TASK run on missing Si atom near the SiO2/4H-SiC(11-20) interface, in 4H-SiC, 5.3 Å from interface 1, site coordinated by 4 C (remark: one site in one model; shallow levels aren't counted; the defect moves or rebonds away from this site) finished: stable charge with the Fermi level at the VBM of 4H-SiC = 2 e, stable charge with the Fermi level at the CBM of 4H-SiC = -3 e
HSE run on extra Cl atom at the dangling bond of a C atom bound to three Si atoms in the vicinity of the Al2O3/4H-SiC(0001) interface, 1.1 Å inside 4H-SiC from interface 2, Al2O3/4H-SiC on the (000-1) C face (remark: one site in one model; shallow levels aren't counted; a lower structure may be missing; the passivant also bonds to other atoms; the passivant doesn't stay bonded at the defect; the defect moves or rebonds away from this site; its depth differs with its charge) finished: stable charge with the Fermi level at the VBM of 4H-SiC = 0.00 e, stable charge with the Fermi level at the CBM of 4H-SiC = -2 e